Calculations on lead incorporated on the magnesium sublattice in MgO (charge +1, spin 1/2, about Oh symmetry, nucleus: Mg with 6 O at 2.06 to 2.16 Å, 3.06 Å from the atom with the most spin, mean of 12 alike) with DFT-HSE06 (remark: the isotropic part lacks core polarization) yield a ²⁵Mg Fermi contact term a_iso of 0.61 MHz and an axial component b of the ²⁵Mg hyperfine tensor (A_∥ = A_iso + 2b) of -0.06 MHz.